First-principles data

[DD-PBE0 on HSE06 geometries] GaN, defect pair of an O substitutional on N and a Mn substitutional on Ga, charge 0, spin 5/2, about Cs symmetry, nucleus: Ga with 4 N at 1.91 to 1.97 Å, 3.19 Å from the atom with the most spin, mean of 2 alike: quadrupole coupling eQVzz/h of ⁶⁹Ga = -8.30 MHz, net spin on the atom (in its Voronoi cell) = 0.008 electrons